* LiCdInSe₃ (Cm, #8), (010) surface, d_slab = 10.5 Å: rMS-RPBEl valence band maximum below the vacuum level 5.83 eV
* CsRbHOCl (Cm, #8), (010) surface, d_slab = 12.9 Å: r²SCAN+D4 valence band maximum below the vacuum level 3.77 eV
* ordered In₀.₅Ga₀.₅BAs₂ (P1, #1), (010) surface, d_slab = 5.5 Å: r²SCAN valence band maximum below the vacuum level 5.30 eV
* cesium hexafluoroplatinate(IV) (Cs₂PtF₆) (P3̄m1, #164), (112̄0) surface, d_slab = 9.3 Å: HSE valence band maximum below the vacuum level 7.60 eV
* TlNi₃O₆ (C2/m, #12), (010) surface, d_slab = 8.4 Å: HSE valence band maximum below the vacuum level 6.38 eV
* Mg3Bi2, (0001) film, about 14 Å thick, with Sb for the outermost Bi: r²SCAN valence band maximum below the vacuum level 5.57 eV
* MgCd₂SSe₂ (Cmc2₁, #36), (010) surface, d_slab = 10.9 Å: TASK valence band maximum below the vacuum level 6.20 eV
* LaOH (R3̄m, #166), (112̄0) surface, d_slab = 8.0 Å: HSE valence band maximum below the vacuum level 4.72 eV
* VNbO₄ (I4₁/a, #88), (001) surface, d_slab = 5.1 Å: r²SCAN valence band maximum below the vacuum level 4.91 eV
* BeGeN₂ (Pna2₁, #33), (010) surface, d_slab = 14.8 Å: optB86b-vdW valence band maximum below the vacuum level 6.23 eV
* Rb₂PtAs₂ (Cmcm, #63), (100) surface, d_slab = 6.6 Å: HISS valence band maximum below the vacuum level 2.29 eV
* magnesium fluoride (MgF₂), (110)-oriented slab, ca. 10 Å thick: HISS valence band maximum below the vacuum level 11.29 eV